We ran LAK on tetragonal Al3PSb2 (I-4m2) and found that its hole effective mass (harmonic mean over directions) is 0.251 m_0.

We ran AM05 on half-Heusler HfPtGe and found that its hole effective mass (harmonic mean over directions) is 0.324 m_0.

When tetragonal HfSiS4 (I41/amd) is calculated with TPSS, the hole effective mass (harmonic mean over directions) is 0.977 m_0.

We ran DFT (LDA) on monoclinic SrCaCd4P4 (C2/m) and found that its hole effective mass (harmonic mean over directions) is 0.163 m_0.

When LaPS4 (I-4) is calculated with RPBE, the hole effective mass (harmonic mean over directions) is 0.883 m_0.

We ran DFT (r2SCAN) on tetragonal ordered AlP0.5As0.5 (P-4m2) (biaxially strained by -1% in the (001) plane) and found that its hole effective mass (harmonic mean over directions) is 0.313 m_0, its strain energy is 1.714 meV per atom and its mean in-plane stress σ∥ (positive = tensile) is -1.343 GPa.

When layered alpha-LiAlO2 (biaxially strained by -0.8% in the (11-20) plane) is calculated with DFT (PBE) (remark: doubtful), the hole effective mass (harmonic mean over directions) is 1.646 m_0.

We ran DFT (LDA) on KO3Br (R3m) (+1.2% biaxial strain in the (0001) plane) and found that its hole effective mass (harmonic mean over directions) is 1.565 m_0, its strain energy is 0.835 meV per atom and its mean in-plane stress σ∥ (positive = tensile) is 0.699 GPa.

We ran RPBE on c-BN and found that its hole effective mass (harmonic mean over directions) is 0.526 m_0.

We ran DFT (PBE) on NaCl (under 2 GPa pressure) and found that its hole effective mass (harmonic mean over directions) is 1.258 m_0.

When rhombohedral ScBO3 (R-3c) (same cell size and shape as LuBO3) is calculated with DFT (PBE), the hole effective mass (harmonic mean over directions) is 1.832 m_0.

We ran PBEsol+D3 on trigonal CaAlSiH (P3m1) (-3% biaxial (0001) strain at constant perpendicular cell length) (remark: doubtful: the gap is so narrow that the bands may be inverted) and found that its hole effective mass (harmonic mean over directions) is 0.243 m_0.

When GaBP2 (P3m1) is calculated with DFT (PBEsol) (remark: doubtful: the gap is so narrow that the bands may be inverted), the hole effective mass (harmonic mean over directions) is 0.320 m_0.

When rhombohedral MgPbSe2 (R-3m) is calculated with GLLB-SC, the hole effective mass (harmonic mean over directions) is 0.310 m_0.

When rhombohedral ordered Mg0.5Zn0.5Se (R-3m) is calculated with DFT (PBEsol) (remark: doubtful: the gap is so narrow that the bands may be inverted), the hole effective mass (harmonic mean over directions) is 0.561 m_0.

We ran DFT (LDA) on CuAu-ordered Ga0.5Al0.5N and found that its hole effective mass (harmonic mean over directions) is 0.546 m_0.